stibnite antimony trisulfide, point defect Sr(Sb), on the 4c site with 6 S neighbours at a mean 2.84 Å by r²SCAN+rVV10 => Q_Bader(Sr), q = +1 1.53 e, Q_Bader(Sr), q = -1 1.53 e
SrF2(111), top Sr atom (originally bonded to 7 F) carrying 1 NH3, 1.29 nm² cell by r²SCAN+rVV10 => Bader atomic charge of Sr 1.71 e, Q_Bader(ligands, total) 0.03 e, outward atomic displacement of Sr 0.08 angstrom, shortest bond distance from the Sr atom to the surface 2.51 angstrom, number of surface atoms still bonded to the Sr atom 7